DFT results

the Σ51 (1 1 10)[1-10] symmetric tilt grain boundary in bcc W; r2SCAN meta-GGA; distance from the centre of the largest interstitial void to the nearest atomic nucleus 2.25 Å
Σ7 (41-50)[0001] symmetric tilt grain boundary in hcp Ru; r2SCAN meta-GGA; distance from the centre of the largest interstitial void to the nearest atomic nucleus 2.03 Å
Σ39 (111) twist grain boundary in fcc Rh; r2SCAN meta-GGA; distance from the centre of the largest interstitial void to the nearest atomic nucleus 1.96 Å
the Σ9 (111)/(-1-15)[1-10] asymmetric tilt grain boundary in CsCl-type RuAl; r2SCAN meta-GGA; distance from the centre of the largest interstitial void to the nearest atomic nucleus 2.04 Å